Simulation summary

According to r²SCAN molecular dynamics, one impact of a neutral 25 eV Ar atom on pristine amorphous Al2O3 surface (θ = 0° from the surface normal, impact parameter b = 0.83 Å (O, depth 1.5 Å) and 1.21 Å (Al, depth 1.9 Å), T_slab = 0 K, depth = 0 at the topmost host atom, negative above) (remark: one trajectory, not a mean; a learned potential made the glass) has a depth of the projectile (at 1.2 fs) of -1.77 Å, a depth of the projectile (at 7.1 fs) of -1.12 Å, a depth of the projectile (at 13.1 fs) of -0.47 Å, a depth of the projectile (at 19.7 fs) of 0.16 Å, a depth of the projectile (at 21.2 fs) of 0.29 Å and a depth of the projectile (at 30.4 fs) of 0.82 Å.